{"formula": "lead copper gold oxide (Pb2CuAuO4)", "sg": "P4/mmm", "xc": "optB86b-vdW", "remark": "doubtful: it includes the strain energy of another functional's geometry", "energy of formation [eV/atom]": -0.82}
{"formula": "lutetium gallium selenide (LuGaSe2)", "sg": "Pm", "xc": "MACE-MPA-0 (machine-learned potential)", "remark": "doubtful", "energy of formation [eV/atom]": -1.19}
{"formula": "GaZn5 intermetallic", "sg": "P-3m1", "xc": "DFT-LDA", "energy of formation [eV/atom]": 0.04}
{"formula": "lithium magnesium zinc arsenide (Li2MgZnAs2)", "sg": "P-4m2", "xc": "GGA-PBEsol", "energy of formation [eV/atom]": -0.60}
{"formula": "barium rhodium silicide (BaRhSi2)", "sg": "R-3m", "xc": "DFT-LDA", "energy of formation [eV/atom]": -0.70}
{"formula": "Pt2GaSi", "sg": "P4/mmm", "xc": "MS2", "remark": "doubtful: it includes the strain energy of another functional's geometry", "energy of formation [eV/atom]": -0.35}
{"formula": "ZrAu2Ga intermetallic", "sg": "Fm-3m", "xc": "GGA-PBEsol", "energy of formation [eV/atom]": -0.48}
{"formula": "gallium tin telluride (Ga2SnTe4)", "sg": "C2/m", "xc": "r²SCAN", "energy of formation [eV/atom]": -0.24}